DFT results

tetragonal Zn2GaPN4 in I-4 by HSE06 → calculated band gap 3.94 eV